{"compound": "Mn at the Σ5 symmetric tilt grain boundary on the (210) plane with [001] tilt axis in fcc Cu", "system": "one solute atom per 0.86 nm²", "method": "RPBE", "remark": "the same calculation in r2SCAN missed its lab check", "E_seg at the most favorable segregation site, relative to a substitutional site in bulk Cu (negative if bound) [eV]": -0.18}